Q: What does DFT-LDA give for Zn/Ti co-substituted wurtzite Al₀.₇₅Sc₀.₂₅N with cation-site fractions of 8.33% Zn and 8.33% Ti (zero pressure, one Al₂₈Sc₁₂Ti₄Zn₄N₄₈ SQS) (remark: the same calculation in r2SCAN+rVV10 missed its lab check)?
A: The thickness coupling coefficient kt² is 22.7 %.

Task: estimate the DFT (PBEsol) result for Ga1 N1 in #186 (wurtzite, uniaxial tension along [21̄1̄0], all other stress components relaxed) (remark: the same calculation in r2SCAN missed its lab check).
Answer: ideal tensile strength σ_ideal at the first Cauchy stress maximum 36.6 GPa

Q: What does r2SCAN meta-GGA give for an In atom (with a share of the trapped electrons; neighbours O at 2.20, 2.21, 2.22, 2.30 and 2.45 Å; nearest metal Ga at 2.71 Å; 1.98 Å from the defect) at an O vacancy (charge 0; the missing O was bonded to 1 In, 1 Ga and 2 Zn; nearest metals Ga at 1.5 Å, In at 2.0 Å, Zn at 2.1 Å, Zn at 2.8 Å and Zn at 2.9 Å) in amorphous mixed oxide of indium, gallium and zinc in the atomic proportions 5:1:6 (remark: a learned potential made the glass)?
A: The number of s electrons gained within the atom's sphere on introducing the defect is 0.11.

Task: estimate the optB88-vdW//r2SCAN+rVV10 result for the reaction [C4H9O3P]H* + MoO2Cl2 → [C4H9O3P]MoO2Cl* + HCl at a full inhibitor layer of butylphosphonic acid (bound by BuPO3H2 + OH* → PC4H10O3* + H2O; 4.7 per nm²) on amorphous Ta₂O₅ with 4.7 OH per 100 Å² of surface (1.27 nm² of surface per supercell) (remark: not checked against measurements; one patch of a glass that a learned potential made; the slab has a lower form).
Answer: transition-state level, with the zero of energy at the separated reactants 0.51 eV, energy barrier with respect to the adsorbed state 1.14 eV, adsorbed-product state energy with respect to the isolated reactants 0.46 eV and reaction energy between isolated reactants and isolated products 0.18 eV

Q: What does rev-vdW-DF2 give for an ordered monolayer of the thiol C11H24S (R-SH → RS* + ½ H2, R = undecyl) on bare Co(0001) (4.76 molecules per nm², 1 per cell) (remark: this kind of calculation missed its lab check; such tilts were far too large)?
A: The tilt angle of the tails relative to the surface normal is 36 degrees.

Q: What does r2SCAN meta-GGA give for an H atom (of a hydroxyl; nearest O at 1.007 and 1.59 Å; its O has Zn at 1.96 Å (which has 4 O), Zn at 2.06 Å (4 O), In at 2.27 Å (6 O)) at interstitial H (charge -1; as a hydroxyl; nearest metals In at 2.3 Å, Zn at 2.4 Å, Zn at 2.6 Å, In at 2.7 Å and Zn at 2.7 Å) in amorphous indium-zinc oxide (1:3 In:Zn) (remark: such values missed their lab check, which had only other elements; a learned potential made the glass; it may ionize in a larger cell; metals trap two of the electrons, and in HSE06 such forms are almost never as stable as charge +1)?
A: The C_Q(²H) is 0.176 MHz and the asymmetry parameter η of the electric field gradient tensor is 0.06.

Q: What does PBE0-D3(BJ) give for the gas-phase reaction SiH3(NiPr2) + HF → SiH3F + HNiPr2 (remark: not checked against measurements)?
A: The molar enthalpy of reaction, Δ_rH_m, at 298 K is -80.2 kJ mol⁻¹ and the ΔS_rxn at 298 K and 1 bar is 18 J/(mol K).

Q: What does rev-vdW-DF2//r2SCAN+rVV10 give for the reaction PH3(g) → PH2* + H* (dissociative adsorption) at the two atoms of one dimer (bare Si and bare Si) on clean Si(001)-(2×1) surface with one Ge substituted just below the reaction site (slab model with a 2.36 nm² lateral cell) (remark: r2SCAN+rVV10 missed its lab check on barriers)?
A: The activation energy with respect to the adsorbed reactant is 0.70 eV, the ΔE‡ measured from the infinitely separated reactants is -0.46 eV and the E_a,rev is 1.69 eV.

Task: estimate the scalar-relativistic r2SCAN result for an isolated pair of neutral V and Zn atoms (lowest electronic state found, classical scattering by the repulsive part of the potential, Zn striking V at rest, by laboratory energy) (remark: not checked against measurements).
Answer: S_n(E = 228 eV) 387 eV Å², S_n(E = 685 eV) 691 eV Å², S_n(E = 2283 eV) 1200 eV Å² and S_n(E = 6850 eV) 1870 eV Å²

Task: estimate the HSE06-D3(BJ)//r2SCAN+rVV10 result for the reaction [C5H9O2]* + MoO2Cl2 → Cl* + [C5H9O2]MoO2Cl at a full inhibitor layer of pivalic acid (bound by tBuCOOH + NH2* → C5H9O2* + NH3; 3.4 per nm²), less one molecule per cell, on a-Si₃N₄ with an areal density of 4.3 per nm² for NH₂ and 4.3 per nm² for NH (1.16 nm² of surface per supercell) (remark: not checked against measurements; from a constrained structure, not a true saddle; its edge-sharing tetrahedra may be unusually reactive; one patch of a glass that a learned potential made; the slab has a lower form).
Answer: transition-state level, with the zero of energy at the separated reactants 0.30 eV and energy barrier with respect to the adsorbed state 1.46 eV

Task: estimate the DFT-LDA result for wurtzite GaN with 8.33% Y on the cation sublattice ((0001) film, -3% epitaxial strain, one Ga₄₄Y₄N₄₈ SQS supercell) (remark: not checked against measurements).
Answer: v_L along c at constant D 7.91 km s⁻¹

Q: What does rev-vdW-DF2 give for SiCl3N(CH3)2 adsorbed on Si-terminated TiSi(210) (axes b < c < a)?
A: The change in zero-point energy upon adsorption is 0 eV, the net QTAIM charge on the adsorbate is -0.10 e, the change in work function due to adsorption of one adsorbate per 0.97 nm² is -0.52 eV and the highest unscaled harmonic adsorbate frequency ω_max is 3041 1/cm.

Task: estimate the r2SCAN+rVV10 result for a free-standing (011) film of 8 cation layers cut from polar orthorhombic (Pca21) Hf0.5Zr0.5O2 (polar axis c, Hf and Zr in alternate planes, bare, faces named by its polarization as cut) (remark: not checked against measurements; the film left that phase as it relaxed, and what it became depends on the search).
Answer: average cation Bader charge in cation layer 7 (counted from the positive polar surface) 2.64 e and average cation Bader charge in cation layer 8 (counted from the positive polar surface) 2.61 e

Q: What does r2SCAN meta-GGA give for Au segregated to the coincidence interface between Cu(111) and Ru(0001) (area per solute 0.72 nm², surface cell ratio 13:12, relative rotation 16.1°, residual Ru strain -2.7% / -2.7%) (remark: not checked against measurements; an idealized interface, with no sites tried inside the Ru; the conductor would break within itself first)?
A: The energy of segregation to the free ruthenium fracture surface from substitutional solution in bulk copper (negative when exothermic) is 0.10 eV.

Q: What does RPBE//rev-vdW-DF2 give for the reaction Ru(chd)(CO)3* → Ru(chd)(CO)2* + CO* on Al-terminated RuAl(100) (chd: 1,3-cyclohexadiene) (remark: an adsorbed state has a lower form, perhaps behind a barrier; DFT didn't follow the whole path; the reactant is unbound in this method, so this means little)?
A: The E_a from the adsorbed reactant is 0.64 eV.

Q: What does HSE06 hybrid DFT give for an interstitial aluminum atom in 3C-SiC (using elemental reference phases for the atomic chemical potentials) (remark: a lower state may be missing; not checked against measurements)?
A: The formation energy with the Fermi level at midgap is 4.54 eV, the lowest-formation-energy charge state at midgap is 3 e, the formation energy in the +3 charge state with the Fermi level at the valence band maximum is 1.20 eV, the formation energy in the +2 charge state with the Fermi level at the valence band maximum is 2.79 eV and the formation energy in the +1 charge state with the Fermi level at the valence band maximum is 4.77 eV.